DFT results

Compound, Case, Functional, Remark, d(Nb–I) at the transition state for the bond being cleaved [Å], net Bader charge of the adsorbate at the transition state [e], "ZPE correction to Ea,fwd [eV]"
NbI4–I bond-breaking step NbI5* → NbI4* + I* on Si-terminated NbSi2(10-12) with 3.3 N(CH3)2 nm⁻² preadsorbed, in-plane cell area 1.53 nm², rev-vdW-DF2, "the barrier may be too high, as the path starts above the reactants' lowest state; the saddle has no imaginary mode on a rigid slab; the surface itself rearranges; the layer rearranges into a higher form than its reference, and a lower one may exist; the search may have missed a lower arrangement of the layer", 3.59, -0.87, -0.01